Computed values

r2SCAN run on rhombohedral InGaZnO4 (R3m) with Ge substituting for 25% of the Zn (3.1×10²¹ dopants per cm³), periodically doped crystal, Ga and Zn segregated by layer, neutral dopants in a C_s configuration, cell held at the pristine r2SCAN size and shape, no spin-orbit interaction (remark: not checked against measurements; the host is distorted throughout the cell; the valence band edge is ill-defined) finished: calculated band centre of the Ge s gap band above the VBM = 1.55 eV, calculated Ge s gap-state band bottom, measured from the valence-band maximum = 1.27 eV, calculated E_top − E_VBM of the Ge s in-gap band = 1.70 eV, occupancy of the Ge s gap level = 100 %, Ge s gap level, fraction on Ge = 32 %